First-principles data

r²SCAN+rVV10 predicts that a C atom (bonded to H, 2 C and Hf, and to Ru of the surface) of intact adsorbed HfCp2Cl2 on bare Ru(0001) slab (surface coverage 0.99 nm⁻²) (remark: partly dissociated, with a bond stretched by over 18%) has a shortest C–C bond length of 1.49 Å, a largest bonded C–C distance of 1.50 Å, a C–Ru bond length to the surface of 2.21 Å and a vertical offset Δz from the highest non-H atom of the pre-adsorption surface of 2.2 Å.